compound & space group & system & functional & calculated VBM–CBM gap [eV] \\
\hline
Sc$_{6}$Zr$_{3}$SO$_{2}$ & C2/m & [001]–[010] shear strain: +6.75% & HSE06 & 0.00 \\
Ba$_{2}$InGaO$_{5}$ & Cm & (001) plane strained biaxially by +1%, remaining dimensions unchanged & PBEsol & 1.81 \\